Simulation summary

FeMn<sub>2</sub>O<sub>3</sub> (P2, #3) by self-consistent phonons (a learned potential corrected by r2SCAN+U, on DFT's structure as the potential relaxed it when warm) => temperature from which it is stable by SCPH in a potential corrected to r2SCAN+U 0.0 K, anharmonicity σ, without zero-point motion, at 300 K by SCPH in a potential corrected to r2SCAN+U 0.30, static frequency of the softest mode that doubles the cell at 300 K by SCPH in a potential corrected to r2SCAN+U 60 cm⁻¹, static frequency of the lowest optical mode at Γ at 300 K by SCPH in a potential corrected to r2SCAN+U 107 cm⁻¹, static frequency of the lowest optical mode at Γ, if it's polar, at 300 K by SCPH in a potential corrected to r2SCAN+U 107 cm⁻¹, lowest static frequency in the superlattice at 300 K by SCPH in a potential corrected to r2SCAN+U 60 cm⁻¹
Co5Ir (P-62m) by r2SCAN+DMFT at 600 K with a fixed double counting => resistivity's change with a tenth of the assumed scattering rate 40 %, paramagnet's power factor at 600 K by DMFT 0.1 μW/(cm K²), paramagnet's electronic thermal conductivity at 600 K by DMFT 35.0 W/(m K)
AgMg<sub>2</sub>S<sub>4</sub>Sc (P2/m, #10) by DFT (r2SCAN) => formation energy -1.49 eV/atom
DySe<sub>2</sub>Tl (R-3m, #166) by hybrid DFT (HSE06) (remark: 4f levels left out) => theoretical least direct gap 2.53 eV, theoretical band gap with spin-orbit coupling 1.61 eV
FeCr(BO3)2 (R-3) by r2SCAN+U => formation energy -2.37 eV/atom
MgZn2Sb2 (P-3m1) by DFT (r2SCAN) => bulk modulus 53 GPa
Mg<sub>4</sub>N<sub>3</sub>O<sub>3</sub>Ti<sub>2</sub> (P-3m1, #164), start: r²SCAN by G0W0@r2SCAN => quasiparticle weight Z at the Fermi level by G0W0 from r2SCAN 0.65, narrowing of the bands at the Fermi level by G0W0 from r2SCAN -7 %, occupied bandwidth by G0W0 from r2SCAN 1.05 eV
C<sub>2</sub>V<sub>3</sub>Zn (P6<sub>3</sub>/mmc, #194) by DFT (r2SCAN) => bulk modulus 195 GPa
CdNb<sub>6</sub>Si (F4<sub>1</sub>32, #210) by DFT (r2SCAN) => volume 17.6 Å³/atom
Cs<sub>2</sub>O<sub>3</sub>Se (P-3m1, #164), (0001) slab by DFT (r2SCAN) => surface energy 0.18 J/m2
cubic HfO<sub>3</sub>Sr (Pm-3m, #221) by r2SCANh => electronic permittivity 3.90, lowest optical vibration at Γ 10 cm⁻¹, highest vibration at Γ, with the longitudinal shift 768 cm⁻¹
Cu<sub>3</sub>Ge<sub>15</sub>O<sub>26</sub> (Pm, #6) by DFT (r2SCAN) => density 6.28 g/cm³, energy above competing phases 49 meV/atom, cohesive energy 4.83 eV/atom, states at Fermi level 0.06 per eV per atom